[a test of r2SCAN+rVV10's magnetic order (no splitting calculated)] Cu3FeSe4Tl2 in P42/mcm, No. 132: average altermagnetic splitting ⟨ΔE⟩ from HSE06 = 0.000 eV
[a test of r2SCAN+U's magnetic order (no splitting calculated)] CuFeO6Pb2Sr2 in Pnc2, No. 30: average altermagnetic splitting ⟨ΔE⟩ from HSE06 = 0.000 eV
[a study of an altermagnet's splitting in HSE06 (with r2SCAN+U's k-mesh correction)] ClF2Fe in P42/mnm, No. 136: average altermagnetic splitting ⟨ΔE⟩ from HSE06 = 0.073 eV
[a test of r2SCAN+U+rVV10's magnetic order (no splitting calculated)] tungsten oxydichloride in P42/mcm, No. 132: average altermagnetic splitting ⟨ΔE⟩ from HSE06 = 0.000 eV
[a test of r2SCAN's magnetic order (no splitting calculated)] Ba2O6RuTl in C2/m, No. 12: average altermagnetic splitting ⟨ΔE⟩ from HSE06 = 0.000 eV
[a test of r2SCAN's magnetic order (no splitting calculated)] copper(II) oxide in C2/c, No. 15: average altermagnetic splitting ⟨ΔE⟩ from HSE06 = 0.000 eV
[a study of an altermagnet's splitting in HSE06 (with r2SCAN's k-mesh correction)] Cu2O5RbV in P4mm, No. 99: average altermagnetic splitting ⟨ΔE⟩ from HSE06 = 0.150 eV
[a test of r2SCAN's magnetic order (no splitting calculated)] F2Fe2OS2Sr2 in I4/mmm, No. 139: average altermagnetic splitting ⟨ΔE⟩ from HSE06 = 0.000 eV
[a study of an altermagnet's splitting in HSE06 (with r2SCAN+U's k-mesh correction)] CoCO3 in R-3c (remark: from a coarse k-mesh): average altermagnetic splitting ⟨ΔE⟩ from HSE06 = 0.050 eV
[a study of an altermagnet's splitting in HSE06 (with r2SCAN's k-mesh correction)] Mn2FeCl6 in Pnnm (remark: from a coarse k-mesh): average altermagnetic splitting ⟨ΔE⟩ from HSE06 = 0.096 eV
[a test of r2SCAN+U's magnetic order (no splitting calculated)] Li3Mn2O5 in C2/m, No. 12: average altermagnetic splitting ⟨ΔE⟩ from HSE06 = 0.000 eV
[a test of r2SCAN+U's magnetic order (no splitting calculated)] BaHoFe4O7 in C2: average altermagnetic splitting ⟨ΔE⟩ from HSE06 = 0.000 eV